DFT results

| Compound | Case | Method | Remark | Electron affinity (EA) based on the bulk conduction band edge, averaged over the top and bottom surfaces [eV] |
|---|---|---|---|---|
| freestanding (-101)-oriented monoclinic ZrO2 (P21/c) thin film with a thickness of 5 cation layers | bare | r2SCAN+rVV10 | not checked against measurements; the k-mesh can miss a band edge | 2.78 |